crystal; symmetry; case; functional; remark; result
•N≡Si2Al center near the Si3N4 interface with polar Al0.25Ga0.75N surfaces; -; 1.2 Å into the amorphous Si3N4 from interface 1, the metal face, (0001), of Al0.25Ga0.75N against Si3N4, total charge 0, reaction: N-H + H′2 → N-H′ + HH′; hybrid DFT (HSE06); "one path at one site in one model; an end point may not be fully relaxed; not checked against measurements"; energy of the initial state with respect to a lone neutral passivated site and a free H2 molecule 1.26 eV
gas-phase ion-pair formation e⁻ + SiCl(NMe2) → Si(NMe2)⁺ + Cl⁻ + e⁻; -; -; r2SCAN-D4//ωB97X-D3(BJ); not checked against measurements; minimum energy thermochemically required for the reaction at 0 K 7.47 eV
a free-standing (-111) film of 5 cation layers cut from monoclinic (P21/c) HfO2; -; with 4 × (O replaced by 2 F) on each face per 44 Å² cell; LDA on r2SCAN+rVV10 geometries; not checked against measurements; "surface formation energy (mean of both faces, relative to the crystal and free HF and H2O at 0 K) -1.12 J/m²; relative energy (references: monoclinic P21/c bulk, free HF and free H2O, 0 K) -303.8 meV per cation; surface reaction energy for HF on the bare film, per O swapped for 2 F with H2O eliminated (negative if downhill) -1.709 eV; magnitude of the vacuum-level offset between the two faces 0.00 eV"
SrZn5; No. 62; r2SCAN-relaxed structure, b < c < a; DFT-PBEsol; -; "specific Sharvin conductance, (001) plane 0.383 ×10¹⁵ S/m²; specific Sharvin conductance, (100) plane 0.386 ×10¹⁵ S/m²; specific Sharvin conductance, (010) plane 0.402 ×10¹⁵ S/m²; specific Sharvin conductance, (110) plane 0.393 ×10¹⁵ S/m²; specific Sharvin conductance, (101) plane 0.394 ×10¹⁵ S/m²; specific Sharvin conductance, (011) plane 0.399 ×10¹⁵ S/m²"
Al(C2H5)2Cl adsorbed on the Al-terminated Al3Ta(110) surface; -; -; r2SCAN+rVV10//rev-vdW-DF2; "the same calculation in rev-vdW-DF2 missed its lab check on binding energies; some starts fell apart, so it may be short-lived"; "harmonic-oscillator adsorption free energy at 10 Pa, 200 °C -0.44 eV; harmonic-oscillator adsorption free energy at 10 Pa, 300 °C -0.15 eV; harmonic-oscillator adsorption free energy at 10 Pa, 400 °C 0.14 eV"
non-crystalline InGaZnO4; -; "O atom (bonded to 3 Ga; 3.80 Å from the defect) at interstitial H (charge +1; as a hydroxyl; nearest metals Zn at 2.5 Å, Zn at 2.5 Å, In at 2.6 Å, Zn at 2.7 Å and Ga at 3.1 Å)"; LAK on r2SCAN geometries; "such values missed their lab check; a learned potential made the glass; includes a lasting rearrangement of the glass"; ¹⁷O C_Q 3.56 MHz
CH2C(CH)N* dissociation to CH2CCH* and N* on NiSi(010) with mixed Ni/Si termination (indexed with b < a < c); -; -; rev-vdW-DF2; this method missed its lab check; activation energy from the adsorbed reactant 1.38 eV
Ge incorporated at one Si lattice site lying 4.2 Å under the mixed Ru/Si termination of CsCl-type RuSi(110); -; -; rev-vdW-DF2; -; "Δz of Ge from the topmost clean-surface atoms (positive outward) -4.21 Å; Δr(Ge) relative to the lattice site 0.00 Å; r(Ge–nearest Ru) 2.52 Å; r(Ge–nearest Si) 2.94 Å; net Bader charge of Ge 0.43 e; maximum host-atom displacement Δr_max 0.05 Å"
zinc-blende GaP; No. 216; tin substituting for phosphorus; DD-RSH-CAM; this method missed its lab check on levels; emission bandwidth at room temperature for electron capture by a center of charge 0 0.31 eV
substitutional Ni on Ti sites at the (011) twin boundary of C54-TiSi2; -; area per solute 1.13 nm², axis convention a < b < c; DFT (r2SCAN); not checked against measurements; segregation energy at the most stable site, relative to a substitutional site in bulk TiSi2 (negative = favorable segregation) -0.10 eV
clean Al(111) surface; -; "N atom (in C2H6N; bonded to 2 C, and to Al of the surface) of the adsorbed product of the step SiMe3(NMe2) → SiMe3* + NMe2*, surface coverage 0.91 nm⁻²"; r2SCAN ΔSCF on r2SCAN+rVV10 geometries; "its lab check passed, but had no case like this; the product may have lower forms"; N 1s core-electron binding energy (CEBE) from E_F on a scale anchored to one measured line 397.42 eV
bare Co(0001) surface; -; ordered monolayer of the amine C8H19N (R-NH2 → RNH2*, R = octyl), 1-molecule cell, 4.76 molecules/nm²; BEEF-vdW on rev-vdW-DF2 geometries; "this kind of calculation missed its lab check; such changes were mostly too negative"; work function change upon coating -2.90 eV
CH2CHC adsorbed on the Al-terminated Al3Ti(110) surface; -; -; RPBE//rev-vdW-DF2; the same calculation in rev-vdW-DF2 missed its lab check; formation energy with CH4(g) and H2(g) as reference states 4.29 eV
gas-phase electron-impact dissociative ionization CH3CHF2 + e⁻ → H⁺ + CH3CF2 + 2e⁻; -; parent molecule: 1,1-difluoroethane; B2GP-PLYP-D3(BJ)//ωB97X-D3(BJ); this method's mean absolute error is over its lab check's limit; minimum energy thermochemically required for the reaction at 0 K 17.76 eV
HfZrO4; P21; interstitial F, an ordered alloy; DFT (r2SCAN); "the spin is unsure; a lower state may be missing"; number of unpaired electrons (q = -1) 0.0
oxygen adatom on a clean niobium (110) surface; -; coverage of 0.81 nm⁻²; r2SCAN+rVV10; -; "sum of the net atomic Bader charges over the adsorbate -1.24 e; ΔΦ_ads -0.07 eV; absolute net spin population of the adsorbate from Hirshfeld analysis 0.00 μ_B"
otherwise H-saturated Ge(110) surface; -; band of the antisymmetric deformation of SiH3 bonded to Ge (2 modes per cell) at the reacting site before the step SiH3* → SiH* + H2(g) (at two bonded surface atoms (Ge-SiH3 and Ge-H)), simulation cell of 1.4 nm²; DFT-PBEsol; -; intensity-weighted band center in the harmonic approximation 882 cm⁻¹
gaseous Mo(cod)(CO)4; -; name: tetracarbonyl(1,5-cyclooctadiene)molybdenum; binary-encounter-Bethe (BEB) theory on Hartree-Fock orbitals with an ωB97M-V threshold; "not checked against measurements; Hartree-Fock's electronic state may differ from DFT's"; "electron-impact total ionization cross section (TICS) at 50 eV 30.9 Å²; electron-impact total ionization cross section (TICS) at 70 eV 33.5 Å²; electron-impact total ionization cross section (TICS) at 100 eV 33.4 Å²; electron-impact total ionization cross section (TICS) at 200 eV 27.3 Å²; electron-impact total ionization cross section (TICS) at 500 eV 16.5 Å²; electron-impact total ionization cross section (TICS) at 1000 eV 10.1 Å²"
diamond cubic Si; No. 227; magnesium interstitial, q = +2, n_def = 1 × 10²⁰ cm⁻³, no scattering by free carriers; r2SCAN + T-matrix and Boltzmann transport; this method missed its lab check on dopants that give free carriers; "mode-averaged phonon-defect scattering rate at ν = 1 THz 0.033 ns⁻¹; mode-averaged phonon-defect scattering rate at ν = 1.5 THz 0.19 ns⁻¹; mode-averaged phonon-defect scattering rate at ν = 2 THz 0.69 ns⁻¹; mode-averaged phonon-defect scattering rate at ν = 3 THz 5.8 ns⁻¹; mode-averaged phonon-defect scattering rate at ν = 4 THz 37 ns⁻¹; mode-averaged phonon-defect scattering rate at ν = 6 THz 81 ns⁻¹"
gas-phase reaction TaBr5 → TaBr4 + Br; -; -; CCSD(T)//PBE0-D3(BJ); -; BDE_298 271.6 kJ mol⁻¹
reaction Mo((CH3)3CN)(NH)* → Mo((CH3)3CNH)N* on Mo/N-terminated β-Mo2N(001); -; -; harmonic transition-state theory on optB88-vdW//rev-vdW-DF2; "the same calculation in rev-vdW-DF2 missed its lab check on barriers; the program warned about an electronic state"; "log10 k_fwd (s⁻¹) at 200 °C -15.3; log10 k_fwd (s⁻¹) at 300 °C -10.4; log10 k_fwd (s⁻¹) at 400 °C -6.9"
B on S's site in free-standing monolayer 1T-HfS2; -; -; r2SCAN+rVV10 + spin-orbit coupling; "a shallow level, mostly set by the cell's size; depends on the cell's size; such values missed their lab check"; "(+1/0) donor level above the valence band 1.31 eV; donor ionization energy (+1/0) 0.25 eV; vacuum-referenced (+1/0) charge transition level -5.33 eV"
ring-C5 adsorbed on Mo(110); -; ring-C5: a ring of bare carbon atoms; rev-vdW-DF2; -; "d_min(C–Mo), adsorbate C to surface Mo 2.15 Å; maximum C-C bond length within the adsorbate 1.52 Å"
the gas-phase protolysis SiH3N(CH3)2 + HCl → SiH2ClN(CH3)2 + H2; -; -; CCSD(T)//ωB97X-D3(BJ); the same calculation in ωB97M-V missed its lab check on activation energies; activation enthalpy at 298 K relative to the separated reactants on the singlet surface 120.4 kJ mol⁻¹